Computed values

With DFT-r2SCAN, we obtain for a Zn atom (bonded to 4 O; 3.43 Å from the defect) at an O vacancy holding two H (charge +2; as one H on metal and a hydroxyl; the missing O was bonded to 2 In, 1 Ga and 1 Zn; nearest metals Ga at 1.7 Å, In at 2.2 Å, Zn at 2.6 Å, In at 2.7 Å and Ga at 3.7 Å) in amorphous In-Ga-Zn-O (In:Ga:Zn = 1:3:2) (remark: such values missed their lab check; a learned potential made the glass) a ⁶⁷Zn quadrupole coupling C_Q (eQV_zz/h) of 32.5 MHz and a ηQ of 0.30.
Calculations on a Zn atom (bonded to 4 O at 1.96 to 2.00 Å) in amorphous In-Ga-Zn-O (In:Ga:Zn = 1:1:2) (pristine structure from quench run 3) with r2SCAN with semicore states (remark: such values missed their lab check; a learned potential made the glass) yield a ⁶⁷Zn quadrupole coupling C_Q (eQV_zz/h) of -16.6 MHz.
With HSE06 on r2SCAN geometries, we obtain for a Zn atom (bonded to 4 O; 3.95 Å from the defect) at an O vacancy holding two H (charge 0; as two H on metals; the missing O was bonded to 1 Ga and 3 Zn; nearest metals Zn at 1.6 Å, Ga at 1.9 Å, Zn at 1.9 Å, Zn at 3.0 Å and Zn at 3.2 Å) in amorphous gallium-zinc oxide (1:2 Ga:Zn) (remark: such values missed their lab check; a learned potential made the glass) a ⁶⁷Zn quadrupole coupling C_Q (eQV_zz/h) of 24.2 MHz.
Calculations on a Zn atom (bonded to 4 O at 1.89 to 2.10 Å) in low-density non-crystalline InGaZnO4 (mass density 5.24 g/cm³) (pristine structure from quench run 3) with r2SCAN with semicore states (remark: such values missed their lab check; a learned potential made the glass) yield a ⁶⁷Zn quadrupole coupling C_Q (eQV_zz/h) of 24.7 MHz.